At the DFT-r2SCAN level, CsLiHgTe₂ (No. 119) shows a minimum optical phonon frequency ω_min at the Γ point (imaginary modes negative) of 40.65 cm-1.